Calculations on a neutral Se-site vacancy (site 2 of 3) in NbWSSe$_3$ in P3m1 (24-atom cell) with GFN1-xTB (tight binding) yield a D(E) averaged from about 0.4 eV below to about 0.4 eV above E$_F$ of 0.613 states/eV per atom.
Calculations on SrIrP in P2$_1$3 with PBEsol yield a D(E) averaged from about 0.4 eV below to about 0.4 eV above E$_F$ of 0.247 states/eV per atom.
With GFN1-xTB (tight binding), we obtain for neutral antisite Si on the Ge sublattice in GeSi$_7$ in R3 (32-atom cell) a D(E) averaged from about 0.4 eV below to about 0.4 eV above E$_F$ of 0.239 states/eV per atom.
With PBE, we obtain for P substituting for B (6-fold site) in FeB4 in Pnnm (6.25% P) a D(E) averaged from about 0.4 eV below to about 0.4 eV above E$_F$ of 0.441 states/eV per atom.